An O atom (bonded to 2 In, 1 Ga and 1 Zn; 3.73 Å from the defect) (the higher in coupling of 2 such) at interstitial H (charge +1; as a hydroxyl; nearest metals Zn at 2.3 Å, Zn at 2.4 Å, In at 2.5 Å, Ga at 2.7 Å and Ga at 3.4 Å) in low-density amorphous InGaZnO4 (5.53 g/cm³) was studied in LAK on r²SCAN geometries (remark: such values missed their lab check; a learned potential made the glass), where its oxygen-17 quadrupolar coupling C_Q equals 3.64 MHz.